First-principles data

transition-state theory on r2SCAN+rVV10 run on tungsten (110) surface with an ordered (2×1) oxygen adlayer in three-fold hollows at half-monolayer coverage, MoCl5 adsorbed on a full inhibitor layer of aniline (bound by aniline → C6H6N* + ½ H2; 3.5 per nm²), less one molecule per cell,, 1.70 nm² periodic slab model (remark: not checked against measurements; with estimated vibrations) finished: Arrhenius desorption activation energy of the intact molecule at 400 °C = 2.34 eV, log10 of the prefactor of molecular desorption in s⁻¹ at 400 °C = 17.6, log10 k_des (k_des in s⁻¹) for desorption of the intact molecule at 250 °C = -5.0, log10 k_des (k_des in s⁻¹) for desorption of the intact molecule at 400 °C = 0.1, log10 k_des (k_des in s⁻¹) for desorption of the intact molecule at 550 °C = 3.3